Crystal; System; Theory; Remark; Result
H/Ru(0001) (1 ML, fcc hollow); "surface Ru atom (bonded to 2 H and 9 Ru; level with the adsorbate-free surface's top heavy atom; one of 2 alike) beside reacted CF2 (turned into CHF2 (with H from the slab, on Ru)), coverage 0.99 per nm²"; r2SCAN ΔSCF on r2SCAN+rVV10 geometries; "its lab check passed, but had no case like this; other products may be lower"; "Ru 3d5/2 core-level binding energy relative to EF (calibrated against one experimental peak) 279.71 eV; XPS chemical shift of Ru 3d5/2 from the substrate component -0.28 eV; Ru 3d5/2 XPS shift due to initial-state effects, measured from the substrate's own peak -0.22 eV; final-state (screening) contribution to the Ru 3d5/2 binding energy shift from the substrate line -0.06 eV"
bare RuAl(110); "surface Ru atom (bonded to 6 Al and 4 Ru, and to 2 C of the adsorbate; 0.2 Å above the adsorbate-free surface's top heavy atom) beside reacted tricarbonyl(2,3-dimethylbutadiene)ruthenium (split into C8H10O2Ru (on Al and Ru) and CO (on Ru)), coverage 1.00 per nm²"; RPBE ΔSCF on r2SCAN+rVV10 geometries; "its lab check passed, but had no case like this; its calibration, in a metal, may not carry over; other products may be lower"; Ru 3d5/2 core-level binding energy relative to EF (calibrated against one experimental peak) 279.39 eV